With PBE0-D3(BJ), we obtain for gaseous GaH2(NEtMe) a Ga-H distance (centre to ligand) of 1.546 Å, a Ga-N distance (centre to ligand) of 1.811 Å, an intrinsic atomic orbital charge on the central Ga of 0.56 e and a Bader charge on the central Ga of 1.29 e.
With transition-state theory on r2SCAN+rVV10, we obtain for tetrakis(dimethylamido)hafnium adsorbed on a full inhibitor layer of (dimethylamino)trimethylsilane (bound by SiMe3(NMe2) + H* → SiC3H9* + C2H7N; 2.0 per nm²), less one molecule per cell, on β-Si3N4(0001) slab carrying 6.0 OH and 6.0 NH surface groups per nm² (1.50 nm² cell, gas at 10 Pa) (remark: not checked against measurements; the slab has a lower form; with estimated vibrations) a log10 of the equilibrium fractional coverage by the intact molecule, ignoring reactions (250 °C) of -3.0.
With rev-vdW-DF2, we obtain for SiBrCl on the Si-terminated C49-TiSi2(021) surface (a < c < b) (remark: some starts fell apart, so it may be short-lived) a net Bader charge on the adsorbate of -0.20 e, a work function change on adsorption (one adsorbate per 1.36 nm²) of 0.15 eV and a highest harmonic wavenumber of the adsorbate of 486 cm-1.
Calculations on BCl3* → BCl2* + Cl* on Mo(321) precovered with 23.4 B/nm² (1.11 nm² cell) with optB88-vdW//rev-vdW-DF2 (remark: the same calculation in rev-vdW-DF2 missed its lab check on clean surfaces' barriers; the layer has a lower arrangement that the search missed; the saddle has no imaginary mode on a rigid slab; the surface itself rearranges; counts from the reactant's rearranged layer) yield an energy of the transition state relative to the gas-phase reactant of -0.78 eV.